- monoclinic HfO2(-111) with a hydroxylated surface of 2.3 μ1-OH and 2.3 bridging OH per nm², in which 3.1 OH per nm² were replaced by F, recoil ejection of Hf from the surface, kick along the outward normal to the Hf atom, which has 6 Hf-O and 1 Hf-F bonds to the surface and lies 2.01 Å below the highest atom, 1.31 nm² cell at 0 K, one trajectory after a recoil of 24.01 eV, the departing fragment being the kicked atoms with any ligands that hung on them, less any that have broken away: r²SCAN molecular dynamics μ of the departing fragment within its integration spheres at 10.3 fs 0.00 Bohr magnetons, μ of the departing fragment within its integration spheres at 20.8 fs 0.00 Bohr magnetons, μ of the departing fragment within its integration spheres at 32.8 fs 0.00 Bohr magnetons, μ of the departing fragment within its integration spheres at 46.3 fs 0.00 Bohr magnetons, μ of the departing fragment within its integration spheres at 64.3 fs 0.00 Bohr magnetons, μ of the departing fragment within its integration spheres at 86.8 fs 0.00 Bohr magnetons
- Si0.5Ge0.5(100)-(2×1), with one H on each dimer atom, then modified (added O: 1.6 per nm²), recoil ejection of SiO2 from the surface, kick along the outward normal to the group SiO2 as a whole with ligands that it shared with its neighbours, which has 1 Si-Si, 1 Si-Ge and 2 O-Si bonds to the surface and whose Si lies 2.70 Å below the highest atom, 1.22 nm² cell at 0 K, one trajectory after a recoil of 13.35 eV, the departing fragment being the kicked atoms with any ligands that hung on them, less any that have broken away: r²SCAN molecular dynamics μ of the departing fragment within its integration spheres at 8.24 fs 0.00 Bohr magnetons, μ of the departing fragment within its integration spheres at 17.07 fs 0.00 Bohr magnetons, μ of the departing fragment within its integration spheres at 28.91 fs 0.00 Bohr magnetons, μ of the departing fragment within its integration spheres at 42.41 fs 0.03 Bohr magnetons, μ of the departing fragment within its integration spheres at 58.91 fs 0.01 Bohr magnetons, μ of the departing fragment within its integration spheres at 78.41 fs 0.00 Bohr magnetons